Calculated properties

formula	symmetry	system	theory	remark	integrated spin density summed over all Ga sites [electrons]	integrated spin density summed over all In sites [electrons]	integrated spin density summed over all O sites [electrons]	integrated spin density summed over all Se sites [electrons]	integrated spin density summed over all Zn sites [electrons]
indium gallium zinc oxide	P2/m, #10	Se on the O site, row-ordered Ga/Zn, charge state +3, S = 1/2, at the O site (1 Ga + 3 In, average distance 2.15 Å), approximately C1 symmetry	DD-PBE0 on HSE06 geometries	this charge is never the stable one	0.02	0.04	0.48	0.46	0.00